{"formula": "one hydrogen atom introduced into the amorphous W₄N structure", "case": "in equilibrium with ideal H₂(g), most favorable site 50% filled, mean across cells", "xc": "PBEsol on rescaled r²SCAN geometries", "remark": "not checked against measurements; a learned potential made the glass", "common logarithm of the gas pressure p (bar) at 25 °C": -5.4, "common logarithm of the gas pressure p (bar) at 100 °C": -3.0, "common logarithm of the gas pressure p (bar) at 400 °C": 1.5}
{"formula": "the reaction Hf(CH3NCH2)(N(CH3)2)2(Cp)* → Hf(N(CH3)2)2(Cp)* + CH3NCH2* on Hf/N-terminated HfN(100)", "xc": "RPBE//rev-vdW-DF2", "remark": "only an estimate, as no saddle converged", "activation barrier relative to the adsorbed reactant [eV]": 1.11}
{"formula": "baddeleyite-type HfO₂", "case": "Ti_{Hf}-Al_{Hf}, charge 0, spin 1/2, about C1 symmetry, nucleus: Ti with 7 O at 1.89 to 2.31 Å, part of the defect, 2.24 Å from the atom with the most spin", "xc": "HSE06", "remark": "a lower, rearranged state exists", "spin-up minus spin-down electron count in the atom's Voronoi cell [electrons]": -0.021, "spin-up minus spin-down s occupation in the atom's PAW sphere [electrons]": -0.001, "p-orbital spin population in the atom's PAW sphere [electrons]": -0.002, "d-projected spin magnetization within the atom's PAW sphere [electrons]": -0.019}
{"formula": "N dangling bond (backed by two Ga and one Al) near the interface of Si₃N₄ on the polar faces of Al₀.₂₅Ga₀.₇₅N", "case": "0.8 Å into the Al0.25Ga0.75N from interface 2, the N face, (000-1), of Al0.25Ga0.75N against Si3N4, total charge 0, reaction: N-H + H′2 → N-H′ + HH′", "xc": "r²SCAN+rVV10 + transition-state theory with a kT/h prefactor", "remark": "one path at one site in one model; more than one step, with one saddle converged; not checked against measurements", "common logarithm of the forward rate coefficient in s⁻¹, with zero-point correction, at 125 °C": -7.2, "common logarithm of the forward rate coefficient in s⁻¹, with zero-point correction, at 400 °C": 1.2, "log10 of the ZPE-corrected reverse rate constant in s⁻¹ at 125 °C": -7.2, "log10 of the ZPE-corrected reverse rate constant in s⁻¹ at 400 °C": 1.2}
{"formula": "baddeleyite (ZrO₂)", "case": "Hf_{Zr}-C_{O}, charge +1, spin 1/2, on the O site with 3 Zr at a mean 2.09 Å, about C1 symmetry, nucleus: O with 2 Zr at 2.06 to 2.11 Å and 1 Hf at 2.08 Å, 2.77 Å from the atom with the most spin", "xc": "r²SCAN on HSE06 geometries", "remark": "in a test radical the isotropic part was over 25% off the all-electron value", "isotropic hyperfine parameter a for ¹⁷O [MHz]": -12.4, "anisotropic part b of the ¹⁷O hyperfine interaction (A∥ = a_iso + 2b) [MHz]": -4.20}
{"formula": "amorphous In-Ga oxide (In:Ga = 1:1)", "case": "O atom (bonded to 2 In and 1 Ga at 1.84 to 2.11 Å), defect-free, quenched sample 7", "xc": "r²SCAN with semicore states", "remark": "such values missed their lab check; a learned potential made the glass", "electric quadrupole coupling constant C_Q of the O-17 nucleus [MHz]": 4.15}
{"formula": "Ge-I", "case": "N_{Ge}-Bi_{Ge}, at the measured lattice, charge 0, atom: Ge with 1 N at 1.95 Å and 3 Ge at 2.44 to 2.54 Å, 2.0 Å from the defect", "xc": "HSE06 ΔSCF on r²SCAN geometries", "remark": "such values missed their lab check; one k-point can split like atoms by about 0.3 eV", "ΔBE(Ge 2p) vs. defect-free bulk [eV]": 0.50}
{"formula": "amorphous ZrF₄ model", "case": "reaction Zr* + TMEDA(g) → Zr(TMEDA)* (TMEDA = tetramethylethylenediamine) at a top Zr atom (originally bonded to 6 F), cell area 1.39 nm²", "xc": "ωB97M-V//r²SCAN+rVV10", "remark": "not checked against measurements; one site of one small amorphous model", "reaction energy ΔE for taking up the ligand [eV]": -2.70}
{"formula": "bare Cu(111)", "case": "C atom (bonded to 2 H and 2 C) of intact adsorbed (3-dimethylaminopropyl)dimethylindium, coverage 1.14 per nm²", "xc": "RPBE ΔSCF on r²SCAN+rVV10 geometries", "remark": "not checked against measurements; partly dissociated, with a bond stretched by over 18%; at best metastable, as a reacted form is lower", "core-level C 1s binding-energy shift (relative to C bonded to 2 H and 2 C in gaseous InMe2(dmp), after adding the adsorbate-free surface's work function) [eV]": -1.42}
{"formula": "Al(C2H5)2Cp adsorbed on Al/Cu-terminated θ-CuAl2(101)", "xc": "rev-vdW-DF2", "remark": "this method missed its lab check on binding energies", "G_ads (harmonic), 10 Pa, 200 °C [eV]": 0.01, "G_ads (harmonic), 10 Pa, 300 °C [eV]": 0.29, "G_ads (harmonic), 10 Pa, 400 °C [eV]": 0.56}
{"formula": "the transition state for diffusion of O into the Sc-terminated ScSi(010) surface", "case": "axes c < a < b, 1.7 O atoms/nm², between its most stable site on the surface and that up to 2.15 Å deep", "xc": "rev-vdW-DF2", "remark": "run without spin, though it may be magnetic", "maximum host-atom displacement [angstrom]": 1.29, "elastic strain energy stored in the host lattice [eV]": 1.43}
{"formula": "GaAs(110) with OH on every surface Ga and H on every surface As, one per atom", "case": "reaction O-H* + Ti(NMe2)4 → O-Ti(NMe2)3* + HNMe2 (first ligand exchange), surface supercell of 1.35 nm²", "xc": "rev-vdW-DF2//r²SCAN+rVV10", "remark": "r2SCAN+rVV10 missed its lab check on barriers; the path ends above the lowest product, and the step's own rise may be far lower", "energetic span δE, max(Ej − Ei) with state j after state i, desorption included [eV]": 0.23}
{"formula": "gas-phase reaction Hf(NEtMe)(OMe)3 → Hf(OMe)3 + NEtMe", "xc": "a collision-limit estimate on PBE0-D3(BJ)", "remark": "not checked against measurements", "log10 of an upper bound on the high-pressure rate constant in s⁻¹ at 200 °C": -19.1, "log10 of an upper bound on the high-pressure rate constant in s⁻¹ at 300 °C": -12.2, "log10 of an upper bound on the high-pressure rate constant in s⁻¹ at 400 °C": -7.4}
{"formula": "interstitial H in amorphous In-Hf oxide (In:Hf = 5:1)", "case": "155-atom sample no. 3", "xc": "HISS", "remark": "a learned potential made the glass; the activation energy is too high, to judge by measurements on In-Ga-Zn oxides", "macroscopic migration barrier, highest saddle on the easiest long-range path minus deepest-site energy, q = +1 [eV]": 1.39}
{"formula": "bixbyite In2O3", "sg": "Ia-3", "case": "Zn on In's site next to Zr on In's site, charge +1, spin 1/2, on the In site with 6 O at a mean 2.19 Å and the In site with 6 O at a mean 2.19 Å, about C1 symmetry, nucleus: Zr with 6 O at 2.06 to 2.19 Å, part of the defect, 6.17 Å from the atom with the most spin", "xc": "DD-PBE0 on HSE06 geometries", "remark": "the isotropic part lacks core polarization", "b(⁹¹Zr) (axial hf coupling, A∥ = a + 2b) [MHz]": -0.07}
{"formula": "the gas-phase dissociation Pt(vtms)(CO)2 → Pt(vtms)(CO) + CO", "case": "vtms: vinyltrimethylsilane", "xc": "r²SCAN-D4//ωB97X-D3(BJ)", "remark": "not checked against measurements", "D_0 [eV]": 1.57}
{"formula": "cobalt at a coherent Σ3 (111)[1-10] twin boundary in face-centered cubic rhodium", "case": "solute coverage 1.33 atoms/nm²", "xc": "r²SCAN", "remark": "this method missed its lab check", "strongest-binding-site segregation energy, relative to the most stable site in bulk Rh (negative if bound) [eV]": -0.06}
{"formula": "a bilayer of H-MoSTe (Te-Mo-S from the bottom) on H-MoSTe (S-Mo-Te from the bottom) sliding from AbA BaB to AbA CbC stacking", "case": "sites lettered from the bottom, anions in capitals", "xc": "rev-vdW-DF2", "remark": "not checked against measurements", "in-plane lattice constant held at the single-layer value [angstrom]": 3.342}
{"formula": "rearranged form of amorphous Al2O3 with OH, then modified (OH replaced by Cl: 5.4 per nm²)", "case": "recoil ejection of AlCl2 from the surface, kick along the outward normal to the group AlCl2 as a whole, which has 2 Al-O bonds to the surface and whose Al lies 1.77 Å below the highest atom, 1.11 nm² cell at 0 K, one trajectory after a recoil of 23.68 eV", "xc": "r²SCAN molecular dynamics", "remark": "a learned potential made the glass", "Δz of AlCl₂ at 7.9 fs [angstrom]": 0.530, "Δz of AlCl₂ at 15.9 fs [angstrom]": 1.05, "Δz of AlCl₂ at 24.04 fs [angstrom]": 1.55, "Δz of AlCl₂ at 32.35 fs [angstrom]": 2.04, "Δz of AlCl₂ at 40.85 fs [angstrom]": 2.51, "Δz of AlCl₂ at 51.08 fs [angstrom]": 3.05}
{"formula": "Ga interstitial at the a-SiO₂/a-InGaZnO₄ interface, structural model 2", "case": "7.0 Å into the amorphous InGaZnO4 from interface 2, bonded to 4 O at charge +3", "xc": "TASK", "remark": "one site in one model; shallow levels aren't counted; includes a wider rearrangement of the stack; the defect moves or rebonds away from this site", "only stable charge state within the gap of amorphous InGaZnO₄ [e]": 3}
{"formula": "an extra Pt atom in hydrogenated amorphous silicon carbonitride (SiCN:H) with 39% H", "case": "charge 0, mean over cells' lowest sites", "xc": "DD-PBE0 on r²SCAN geometries", "remark": "not checked against measurements; the glass is a bond-switching model", "dissolution energy with respect to a free Pt atom [eV]": -4.30}
{"formula": "bare Si(001)-2×1", "case": "reaction GeH3C4H9(g) → GeH2C4H9* + H* (dissociative adsorption) at neighbouring atoms of two dimers in one row (bare Si and bare Si), simulation cell of area 2.36 nm²", "xc": "r²SCAN+rVV10", "remark": "its k-points omit Γ, so the gap may be too wide", "top of the slab's occupied states referenced to vacuum before the step [eV]": -5.35, "vacuum-referenced LUMO level of the slab prior to the reaction [eV]": -4.77}
{"formula": "amorphous HfO₂ film on amorphous In₂O₃", "case": "added S atom (bonded to 1 O at 1.64 Å, 1 In at 2.69 Å and 2 Hf at 2.71 to 2.74 Å; 2.6 Å into the amorphous HfO2 from the interface) at an O vacancy with added S (charge +2; 2.6 Å into the amorphous HfO2 from the interface) in a stack", "xc": "r²SCAN ΔSCF on HSE06 geometries", "remark": "atoms' shifts narrowly missed their lab check; one small model of the interface; includes a wider rearrangement of the stack", "S 2p3/2 core-level binding energy referenced to the a-In₂O₃ VBM (calibrated against one experimental line) [eV]": 161.58}
{"formula": "bare amorphous InGaZnO4", "case": "reaction AlMe2(OiPr) → AlMe(OiPr)* + Me* (dissociative adsorption), 1.16 nm² cell", "xc": "rev-vdW-DF2//r²SCAN+rVV10", "remark": "not checked against measurements; one patch of a glass that a learned potential made", "adsorption energy E_ads of the reactant (negative = exothermic) [eV]": -2.97, "E(product) − E(separated reactants) [eV]": -2.64, "ΔEr (separated reactants → product) at the best site found [eV]": -4.15}